- AuCoFe₃Ti (#160): EAM (force field) shear modulus (Hill average) 74.21 GPa, Young's modulus (Hill average) 196.6 GPa, highest zone-centre vibration of the computed cell 423.2 cm⁻¹, energy of mixing from TiCo4Au and TiFe4Au in the F-43m structure -5.287 meV/atom, Poisson's ratio (Hill average) 0.325, longitudinal speed of sound in a polycrystal 5.384 km/s
- SrI₂ (#166): DFT-LDA calculated band gap 3.25 eV
- ZnPd₂Ti (#123): HSE06 hybrid DFT density of states within about 0.2 eV of the Fermi level 0.573 states/eV per atom, mean Fermi velocity 4.333 10⁵ m/s
- Ca2CoO3 (P-3m1): rigid-ion Morse (force field) (remark: without LO-TO splitting) highest zone-center phonon frequency 620 cm-1